Simulation summary

Task: estimate the HSE06 result for PdSnSe4 in P21/c.
Answer: average DOS within approximately ±0.4 eV of the Fermi level 0.252 states/eV per atom

Task: estimate the r2SCAN result for tetragonal Ba2IrScO6 in P4/mmm, #123 (P4/mmm site ordering, fraction of unlike pairs = 67%).
Answer: average DOS within approximately ±0.4 eV of the Fermi level 0.286 states/eV per atom, highest spin magnetic moment among all atomic sites 1.094 μB and energy relative to the Fm-3m ordering 54.88 meV per atom

Task: estimate the optB88-vdW result for LaRu12B6 in R-3m.
Answer: average DOS within approximately ±0.4 eV of the Fermi level 0.743 states/eV per atom

Q: What does rVV10 give for trigonal NbW2MoS8 in P3m1, #156 (+2.4% axial strain along [1-100] at fixed cross-section)?
A: The average DOS within approximately ±0.4 eV of the Fermi level is 0.210 states/eV per atom, the energy difference ΔE with respect to the unstrained lattice is 6.536 meV per atom and the uniaxial stress σ (positive in tension) is 4.540 GPa.

Q: What does PBEsol give for tetragonal ordered Ta1.75Nb0.25Au in I4mm, #107?
A: The average DOS within approximately ±0.4 eV of the Fermi level is 0.704 states/eV per atom.

Q: What does r2SCAN give for orthorhombic Ti3Co3RuAl in C2221, #20 (+4.5% shear deformation between [100] and [010])?
A: The average DOS within approximately ±0.4 eV of the Fermi level is 0.400 states/eV per atom, the near-EF spin polarization is 78.01 % and the highest spin magnetic moment among all atomic sites is 1.215 μB.

Q: What does PBEsol+D3(BJ) give for CuAl2O4 spinel (+1% [001] uniaxial strain)?
A: The average DOS within approximately ±0.4 eV of the Fermi level is 0.471 states/eV per atom, the near-EF spin polarization is -72.64 % and the highest spin magnetic moment among all atomic sites is 0.624 μB.

Task: estimate the PBEsol result for rhombohedral Mg3Pb4S7 in R-3m, #166 (+1.5% shear deformation between [1-100] and [0001]).
Answer: average DOS within approximately ±0.4 eV of the Fermi level 0.044 states/eV per atom, energy difference ΔE with respect to the unstrained lattice 0.753 meV per atom and shear stress 0.727 GPa

Task: estimate the PBEsol result for W2Rh4CuNi in P4/nmm.
Answer: average DOS within approximately ±0.4 eV of the Fermi level 0.717 states/eV per atom

Q: What does PBEsol give for monoclinic WOs3P6Sb2 in Cm, #8 (lattice parameters set to WMo3P6Sb2 values)?
A: The average DOS within approximately ±0.4 eV of the Fermi level is 0.485 states/eV per atom.

Q: What does SCAN give for TaNb3N4 in Cm?
A: The average DOS within approximately ±0.4 eV of the Fermi level is 0.197 states/eV per atom.

Task: estimate the HSE06 result for cubic Ni2AgPb in Fm-3m, #225.
Answer: average DOS within approximately ±0.4 eV of the Fermi level 0.392 states/eV per atom